ZnAl2 (space group P-3m1), neutral C interstitial, 24-atom cell | DFT-PBEsol | density of states within about 0.4 eV of the Fermi energy 0.324 states/eV per atom
CsRbNi₂Cl₆ (space group P6̄m2, No. 187) | DFT-HSE06 | calculated band gap Eg 4.08 eV
Cd₃SeTe₂ (100) (space group I4̄m2, No. 119), 9.0 Å film | DFT-PBEsol | calculated band gap Eg 1.28 eV
ilmenite-type NaNbO₃ (space group R3̄, No. 148), neutral vacant Nb site, 40-atom cell | AM05 | total spin magnetic moment of the cell 5 μB | largest atomic spin magnetic moment 0.993 μB